Calculated properties

Crystal, Space group, Case, Method, Remark, Result
URuGa5, P4/mmm, +2.4% shear strain between [110] and [001], v2-sregTM, "not the ground state; doubtful: the run may have ended in a false, metastable or unconverged electronic or spin state", density of electronic states g(E) within roughly 0.2 eV on either side of the Fermi level 0.691 states/eV per atom; spin polarization near the Fermi level 19.49 %; largest local magnetic moment (spin contribution) 1.799 Bohr magnetons
AuPd₃Y₂, P4mm, -, BEEF-vdW, doubtful, density of electronic states g(E) within roughly 0.2 eV on either side of the Fermi level 0.417 states/eV per atom